Task: estimate the HSE06 result for Al₈AsN₂P₄Sb in Fmm2, orthorhombic (remark: doubtful: it includes the strain energy of another functional's geometry).
Answer: energy of mixing from Al4NP2Sb and Al4NP2As in the Pmm2 structure 5.087 meV/atom